Ba1 I1 N1 Sr1 [P-3m1, #164] / PET-MAD-S 1.6 (machine-learned potential) / formation energy from the elements: -1.38 eV atom⁻¹
N6 Nb2 Ti1 Zr3 [C2/m, #12] / optB86b-vdW / formation energy from the elements: -1.67 eV atom⁻¹
TaAsO [P21/c] / r2SCAN meta-GGA / formation energy from the elements: -1.38 eV atom⁻¹
Cd1 Mg1 Pb1 Sn1 Te4 [P2/m, #10] / revTPSS (remark: doubtful: it includes the strain energy of another functional's geometry) / formation energy from the elements: -0.45 eV atom⁻¹
Cd3 Mg2 Se2 Te3 [Imm2, #44] / GGA-PBEsol / formation energy from the elements: -0.64 eV atom⁻¹
C1 Ca2 Ge1 Os2 Si1 [Cm, #8] / GGA-PBEsol / formation energy from the elements: -0.46 eV atom⁻¹
YPdAs [P-6m2] / r2SCAN meta-GGA / formation energy from the elements: -1.29 eV atom⁻¹
Ca1 Cd3 Cl4 F4 [Pm, #6] / DFT-LDA (remark: doubtful: it includes the strain energy of another functional's geometry) / formation energy from the elements: -2.18 eV atom⁻¹
Al1 B2 Ga1 Sb4 [Cm, #8] / SCAN (remark: doubtful: it includes the strain energy of another functional's geometry) / formation energy from the elements: 0.22 eV atom⁻¹
Au1 Sb1 Sr2 [Fm-3m, #225] / AM05 / formation energy from the elements: -0.87 eV atom⁻¹
Ba2ZnCdSn2 [C2/m] / DFT-LDA (remark: doubtful: it includes the strain energy of another functional's geometry) / formation energy from the elements: -0.54 eV atom⁻¹
Ru1 Ta5 [P4/mmm, #123] / HSE06 hybrid DFT (remark: doubtful: it includes the strain energy of another functional's geometry) / formation energy from the elements: -0.27 eV atom⁻¹